- Ba2SrTi3O9 (space group Amm2, No. 38): rSCAN (remark: doubtful) orientationally averaged effective hole mass (harmonic average) 1.234 m0